Task: estimate the GGA-PBE result for tetragonal Ga<sub>2</sub>AlAs<sub>2</sub>Sb(100) [I-4m2, no. 119] (4.2 Å film).
Answer: CBM depth below vacuum 3.92 eV